First-principles data

formula & case & theory & remark & ε_xx^∞ (x ⊥ c) & ε_∞,∥ \\
\hline
Sc-substituted wurtzite AlN (16.7% cation-site substitution) & (0001) film at +3% biaxial strain, one quasi-random Al40Sc8N48 cell & r2SCAN+rVV10 & this method missed its lab check & 4.67 & 4.89 \\